First-principles data

formula  space group  system  method  remark  result
HfZrO4  Pc  W on Hf's site next to a vacancy of O, polar orthorhombic phase, Hf and Zr in alternate (001) planes, charge -1, spin 1/2, on the O site with 1 Hf and 2 Zr at a mean 2.11 Å, about C1 symmetry, nucleus: Zr with 7 O at 2.03 to 2.32 Å, 3.44 Å from the atom with the most spin  hybrid DFT (HSE06)  this charge is never the stable one; the ground state is unsure  site spin magnetisation (Voronoi-cell integration) 0.007 electrons; site-projected net spin of s character (PAW sphere) 0.002 electrons; d-projected spin magnetization within the atom's PAW sphere 0.005 electrons
4H-silicon carbide  -  pair made of silicon-site gallium and carbon-site fluorine, 4H polytype, charge +1, spin 1/2, on the hexagonal site of Si and the quasi-cubic site of C, about C1 symmetry, nucleus: Si with 4 C at 1.88 to 1.89 Å, 2.91 Å from the atom with the most spin  hybrid DFT (HSE06)  this charge is never the stable one  site spin magnetisation (Voronoi-cell integration) 0.022 electrons; site-projected net spin of s character (PAW sphere) 0.004 electrons; N_p↑ − N_p↓ in the atom's PAW sphere 0.004 electrons; d-projected spin magnetization within the atom's PAW sphere 0.005 electrons
zincblende Si₀.₅Ge₀.₅  -  silicon-site palladium, an ordered alloy, charge +1, spin 1/2, about C3v symmetry, nucleus: Si with 4 Ge at 2.40 Å, 5.99 Å from the atom with the most spin, mean of 3 alike  hybrid DFT (HSE06)  sensitive to the k-mesh  site spin magnetisation (Voronoi-cell integration) 0.014 electrons; site-projected net spin of s character (PAW sphere) 0.001 electrons; N_p↑ − N_p↓ in the atom's PAW sphere 0.005 electrons
wurtzite aluminum nitride  -  pair made of aluminum-site zirconium and aluminum-site scandium, charge -1, spin 1, about Cs symmetry, nucleus: Zr with 5 N at 2.09 to 2.71 Å, part of the defect and with the most spin  hybrid DFT (HSE06)  -  site spin magnetisation (Voronoi-cell integration) 0.845 electrons; site-projected net spin of s character (PAW sphere) 0.055 electrons; d-projected spin magnetization within the atom's PAW sphere 0.539 electrons; N_f↑ − N_f↓ in the atom's PAW sphere 0.002 electrons
3C-gallium(III) phosphide  -  pair made of phosphorus-site sulfur and phosphorus-site nitrogen, charge 0, spin 1/2, about Cs symmetry, nucleus: Ga with 1 N at 2.03 Å and 3 P at 2.39 to 2.42 Å, 3.28 Å from the atom with the most spin, mean of 2 alike  r2SCAN on HSE06 geometries  this charge is never the stable one  site spin magnetisation (Voronoi-cell integration) 0.033 electrons
diamond cubic silicon  -  pair made of a chromium interstitial defect and a substitutional indium atom, charge 0, spin 5/2, about C3v symmetry, nucleus: In with 4 Si at 2.45 to 2.60 Å and 1 Cr at 2.64 Å, part of the defect, 2.64 Å from the atom with the most spin  DD-PBE0 on HSE06 geometries  -  site spin magnetisation (Voronoi-cell integration) 0.063 electrons
rutile SnO2  P42/mnm  Sb on Sn's site next to Zn on Sn's site, charge +1, spin 1, about C1 symmetry, nucleus: Sn with 6 O at 2.03 to 2.08 Å, 4.68 Å from the atom with the most spin  DD-PBE0 on HSE06 geometries  -  site spin magnetisation (Voronoi-cell integration) -0.001 electrons
hafnia  #29  pair made of hafnium-site silicon and hafnium-site magnesium, charge -1, spin 1/2, about C1 symmetry, nucleus: Hf with 7 O at 2.05 to 2.32 Å, 3.45 Å from the atom with the most spin  DD-PBE0 on HSE06 geometries  this charge is never the stable one; the electron may be partly the host's own  site spin magnetisation (Voronoi-cell integration) -0.001 electrons
alpha-quartz silicon dioxide  -  pair made of a potassium interstitial defect and silicon-site carbon, charge 0, spin 1/2, about C1 symmetry, nucleus: Si with 4 O at 1.60 to 1.62 Å, 2.86 Å from the atom with the most spin  r2SCAN on HSE06 geometries  -  site spin magnetisation (Voronoi-cell integration) 0.017 electrons
monoclinic ZrO2  P21/c  Pt on Zr's site, charge -1, spin 1/2, about C1 symmetry, nucleus: Zr with 7 O at 1.99 to 2.32 Å, 3.97 Å from the atom with the most spin  r2SCAN on HSE06 geometries  this charge is never the stable one  site spin magnetisation (Voronoi-cell integration) 0.018 electrons
β-Si3N4  P63/m  Ge on Si's site next to Mg on Si's site, charge -1, spin 1/2, about Cs symmetry, nucleus: Si with 4 N at 1.73 to 1.74 Å, 3.31 Å from the atom with the most spin, mean of 2 alike  r2SCAN on HSE06 geometries  -  site spin magnetisation (Voronoi-cell integration) 0.000 electrons
A-lanthana  -  pair made of an oxygen-site vacancy and oxygen-site fluorine, charge -1, spin 1, on the O site with 6 La at a mean 2.73 Å and the O site with 4 La at a mean 2.39 Å, about Cs symmetry, nucleus: La with 7 O at 2.36 to 2.78 Å, 5.37 Å from the atom with the most spin, mean of 2 alike  PBEsol on HSE06 geometries  -  site spin magnetisation (Voronoi-cell integration) 0.026 electrons
zincblende gallium(III) arsenide  #216  pair made of an arsenic-site vacancy and a gallium-on-arsenic antisite defect, charge 0, spin 1/2, about C1 symmetry, nucleus: Ga with 1 Ga at 2.41 Å and 3 As at 2.45 to 2.50 Å, 2.41 Å from the atom with the most spin  r2SCAN on HSE06 geometries  -  site spin magnetisation (Voronoi-cell integration) 0.019 electrons
alpha-aluminum oxide  -  pair made of aluminum-site silicon and aluminum-site gallium, charge 0, spin 1/2, about C3 symmetry, nucleus: O with 4 Al at 1.82 to 2.02 Å, 4.17 Å from the atom with the most spin, mean of 3 alike  r2SCAN on HSE06 geometries  this charge is never the stable one  site spin magnetisation (Voronoi-cell integration) 0.005 electrons
zirconium orthosilicate  #141  oxygen-site fluorine, charge 0, spin 1/2, about Cs symmetry, nucleus: Zr with 7 O at 2.12 to 2.34 Å, with the most spin  DD-PBE0 on HSE06 geometries  this charge is never the stable one  site spin magnetisation (Voronoi-cell integration) 0.694 electrons
hafnium orthosilicate  #141  hafnium-site scandium, charge 0, spin 1/2, about C1 symmetry, nucleus: Sc with 8 O at 2.08 to 2.71 Å, part of the defect, 2.71 Å from the atom with the most spin  hybrid DFT (HSE06)  a lower, rearranged state exists  site spin magnetisation (Voronoi-cell integration) -0.002 electrons; site-projected net spin of s character (PAW sphere) -0.001 electrons; N_p↑ − N_p↓ in the atom's PAW sphere -0.001 electrons; d-projected spin magnetization within the atom's PAW sphere -0.002 electrons
sinoite (disilicon dinitride oxide)  -  pair made of silicon-site phosphorus and oxygen-site fluorine, charge +1, spin 1/2, about C1 symmetry, nucleus: F with 1 Si at 1.60 Å, part of the defect, 2.86 Å from the atom with the most spin  hybrid DFT (HSE06)  -  site spin magnetisation (Voronoi-cell integration) 0.001 electrons
anatase (titania)  -  titanium-site bismuth, charge 0, spin 1/2, about D2d symmetry, nucleus: Bi with 6 O at 2.11 to 2.18 Å, part of the defect and with the most spin  r2SCAN on HSE06 geometries  this charge is never the stable one  site spin magnetisation (Voronoi-cell integration) 0.203 electrons
zinc-blende InP  F-43m  Ga on P's site, charge -1, spin 1/2, about C1 symmetry, nucleus: In with 3 P at 2.55 to 2.58 Å and 1 Ga at 2.68 Å, 2.68 Å from the atom with the most spin  DD-PBE0 on HSE06 geometries  -  site spin magnetisation (Voronoi-cell integration) 0.193 electrons
tetragonal STO  -  titanium-site molybdenum, charge 0, spin 1, about C4h symmetry, nucleus: Mo with 6 O at 1.96 to 2.02 Å, part of the defect and with the most spin  DD-PBE0 on HSE06 geometries  some of the distortion may be the host's own  site spin magnetisation (Voronoi-cell integration) 1.227 electrons
diamond-cubic germanium  #227  pair made of a substitutional carbon atom and a substitutional bismuth atom, at the measured lattice, charge 0, spin 1/2, about C3v symmetry, nucleus: Ge with 4 Ge at 2.45 to 2.46 Å, 5.88 Å from the atom with the most spin, mean of 3 alike  DD-PBE0 on HSE06 geometries  -  site spin magnetisation (Voronoi-cell integration) 0.010 electrons
bixbyite In2O3  Ia-3  Tc on In's site, charge +1, spin 3/2, on the In site with 6 O at a mean 2.18 Å, about S6 symmetry, nucleus: Tc with 6 O at 2.04 Å, part of the defect and with the most spin  DD-PBE0 on HSE06 geometries  -  site spin magnetisation (Voronoi-cell integration) 2.471 electrons
B4 zinc(II) oxide  -  zinc-site chromium, charge +1, spin 3/2, about Cs symmetry, nucleus: Cr with 4 O at 1.88 to 1.92 Å, part of the defect and with the most spin  hybrid DFT (HSE06)  -  site spin magnetisation (Voronoi-cell integration) 2.782 electrons; site-projected net spin of s character (PAW sphere) 0.026 electrons; N_p↑ − N_p↓ in the atom's PAW sphere 0.029 electrons; d-projected spin magnetization within the atom's PAW sphere 2.720 electrons
wurtzite gallium(III) nitride  #186  gallium-site osmium, charge 0, spin 1/2, about Cs symmetry, nucleus: Os with 4 N at 1.98 to 2.07 Å, part of the defect and with the most spin  r2SCAN on HSE06 geometries  -  site spin magnetisation (Voronoi-cell integration) 0.596 electrons